## NbMoSe2S2 [Cm], 1 + 1 superlattice
DFT (LDA) results
remark: doubtful: it includes the strain energy of another functional's geometry
E_form: -1.0 eV/atom

## V4C2AsP [P-3m1], 2 + 2 superlattice
MS2 results
remark: doubtful: it includes the strain energy of another functional's geometry
E_form: -0.6 eV/atom